With TASK, we obtain for an O vacancy near the interface of amorphous La2O3 on amorphous SiO2 (1.8 Å into the amorphous La2O3 from interface 1, at a site bonded to 4 La) (remark: one site in one model; a metastable level in HSE06; the glass itself may hold the carrier; the defect moves or rebonds away from this site; a nearby site is lower; a lower state of another sort isn't counted; not converged with the cell's size; a lower structure may be missing; the same calculation in HSE06 missed its lab check) an Et − Ev (+2/+1), a-La₂O₃ of 4.38 eV.

Calculations on vacant O site near the boundary between non-crystalline La₂O₃ and non-crystalline HfO₂ (2.3 Å into the amorphous La2O3 from interface 1, at a site bonded to 4 La) with TASK (remark: one site in one model; a metastable level in HSE06; includes a wider rearrangement of the stack; a lower structure may be missing; the same calculation in HSE06 missed its lab check) yield an Et − Ev (+2/+1), a-La₂O₃ of 3.43 eV.